CdSnO$_3$ (space group R32) (-3% equibiaxial strain in (0001)) was studied in r2SCAN (remark: doubtful), where its hole mass (harmonic mean over directions) equals 1.440 m_e. HfZrTi$_2$S$_8$ (space group Cmm2) was studied in revTPSS (remark: doubtful: the gap is so narrow that the bands may be inverted), where its hole mass (harmonic mean over directions) equals 0.244 m_e. NaNbSe$_2$ (space group P6$_3$/mmc) (-2.4% equibiaxial strain in (0001)) was studied in LDA, where its hole mass (harmonic mean over directions) equals 0.615 m_e. AlGaP$_2$ (space group P3m1) was studied in LDA, where its hole mass (harmonic mean over directions) equals 0.310 m_e.